| Crystal | Space group | Theory | Remark | net spin moment [μB per atom] |
|---|---|---|---|---|
| TbFeB | P4/nmm | r2SCAN | 4f moments left out; the magnetic order is undecided | 0.55 |